Computed values

1. Zr2PdAl3 in R-3m, under uniaxial strain of +3% in the [1-100] direction: hybrid DFT (HSE06) computed band gap 0.00 eV
2. Sb3GaS4Te2 in Cm: DFT (PBEsol) computed band gap 0.00 eV
3. SnBr2I2 in C2/c: PBEsol+D3(BJ) computed band gap 1.76 eV
4. normal spinel MgAl2O4, under uniaxial strain of +1.6% in the [110] direction: hybrid DFT (HSE06) computed band gap 7.07 eV
5. AlB3As4 in R3m, P = 4 GPa: GFN1-xTB (tight binding) computed band gap 0.00 eV
6. Li3Sr3P2Sb in P-62m: vdW-DF2 computed band gap 1.27 eV
7. Ni2AuSn2 in P3m1, at 12 GPa: HSE12 computed band gap 0.00 eV
8. Cs2Sn2Cl5I in Amm2: WC computed band gap 1.31 eV
9. HgP2 in P63/mmc, P = 4 GPa: vdW-DF (remark: doubtful: it relaxed to a cell whose proportions differ from the given one's by over 8%) computed band gap 0.00 eV
10. InGa5ScP7 in R3m: optB86b-vdW computed band gap 0.94 eV
11. Mg3Ti4Al in P4/mmm: rSCAN computed band gap 0.00 eV
12. LaWF6 in Fm-3m, on the lattice of ScWF6: hybrid DFT (HSE06) computed band gap 0.00 eV
13. ordered Ti0.75Zr0.25 in P-6m2, lattice parameters set to Sc3Zr values: hybrid DFT (HSE06) computed band gap 0.00 eV; vs experiment: unstrained Ti0.75Zr0.25 (alloy, α (hcp), P63/mmc): band gap = 0 eV (a metal, no gap)
14. NaNbO3 in R3c: hybrid DFT (HSE06) computed band gap 4.31 eV; vs experiment: NaNbO3 (Pbcm): band gap = 3.26 eV
15. VMoF6 in R-3, uniaxial strain ∥ [11-20]: +2.25%, transverse dimensions constant: DFT (PBEsol) computed band gap 0.00 eV
16. In2GaAlAs4 in P3m1: WC computed band gap 0.00 eV